BaHfN2(001) grown on CaSe(100) by r2SCAN+rVV10 with HSE06 band edges -> VBO (BaHfN2 − CaSe) -0.21 eV, CBO (BaHfN2 − CaSe) -0.91 eV
CuGaS2(110) grown on CuCl(110) by r2SCAN+rVV10 (remark: this method missed its lab check) -> VBO (CuGaS2 − CuCl) -0.41 eV, CBO (CuGaS2 − CuCl) -0.02 eV
GaN–a-LaO0.91N0.39 interface by r2SCAN with hybrid band edges (remark: a learned potential made the glass; this method failed a lab check: barrier for electrons) -> conduction band offset (LaO0.91N0.39 relative to GaN) 0.331 eV
film of Pt3In on Si(100) by r2SCAN with HSE06 band edges (remark: this method failed its lab check) -> n-type Schottky barrier 0.62 eV, p-type Schottky barrier 0.50 eV
C2/m TiO(20-1) on Fmmm Rb2P3(111) by r2SCAN+rVV10 with HSE06 band edges (remark: this method failed a lab check: a barrier's change between two metals on one substrate) -> n-type Schottky barrier 0.50 eV, p-type Schottky barrier 0.85 eV
Cu2CdGeTe4(001) grown on BaZrO3(100) by r2SCAN+rVV10 with HSE06 band edges -> VBO (Cu2CdGeTe4 − BaZrO3) 2.08 eV, CBO (Cu2CdGeTe4 − BaZrO3) -2.07 eV
Imma BaPbO3(121) on R-3 Ba2BiSbO6(11-20) by r2SCAN+rVV10 with HSE06 band edges -> VBO (BaPbO3 − Ba2BiSbO6) -0.59 eV, CBO (BaPbO3 − Ba2BiSbO6) -2.77 eV
crystalline HfNbC2/a-ZrO2, with 2 interfacial O atoms per nm² by r2SCAN with HSE06 band edges (remark: a learned potential made the glass; doubtful) -> p-type Schottky barrier 2.952 eV
AlP(110) grown on ZnSnP2(110) by r2SCAN+rVV10 with dielectric-dependent hybrid r2SCAN band edges (remark: not checked against measurements) -> VBO (AlP − ZnSnP2) -0.95 eV, CBO (AlP − ZnSnP2) -0.19 eV
Ga(010)/WSi2(001) stack by r2SCAN+rVV10 -> work of separation W_sep 2.27 J/m2, effective work of adhesion min(W_sep, 2γ_metal) 2.27 J/m2, interlayer distance at the interface 2.26 Å
film of TiAl3 on Ga2AsSb(110) by r²SCAN -> interfacial energy per unit area (γ_int) 1.11 J/m2
PtGeSe(010)/RuSe2(100) junction by r2SCAN+rVV10 -> work of separation W_sep 2.18 J/m2, shortest nearest-neighbour distance across the interface 2.49 Å, interface dipole Δ 0.77 eV
β-Al1.5In0.5O3/β-AlIn0.25Ga0.75O3 on β-AlIn0.25Ga0.75O3(010) by a dielectric-dependent hybrid + SOC -> CBO (β-AlIn0.25Ga0.75O3 − β-Al1.5In0.5O3) -0.169 eV, calculated Eg(β-Al1.5In0.5O3) 6.138 eV, calculated Eg(β-AlIn0.25Ga0.75O3) 5.796 eV
2D heterostructure MoSTe/MoTeSe by HSE06 with r2SCAN's spin-orbit shift -> calculated Eg(MoTeSe) 1.592 eV, calculated Eg(MoSTe) 1.490 eV
C2/m Ta2Te3(20-1) on Cm AlGa3N4(010) [wurtzite (11-20)] by r2SCAN+rVV10 (remark: this method failed a lab check: work of separation) -> work of separation W_sep 0.35 J/m2
1T'-MoTe2(001)/hexagonal MoS2(0001) junction by r2SCAN+rVV10 -> shortest nearest-neighbour distance across the interface 3.52 Å, interface dipole Δ -0.10 eV